Computed values

At the optB88-vdW level, NiFe5 [Cmmm] (+1.5% biaxial strain in the (001) plane) shows a density of states within about 0.2 eV of the Fermi level of 0.928 states/eV per atom, a spin polarisation near the Fermi level of -54.75 % and a largest spin moment on one atom of 2.610 μB. According to DFT-PBEsol, Al4C2Ge [R3m] has a density of states within about 0.2 eV of the Fermi level of 0.263 states/eV per atom.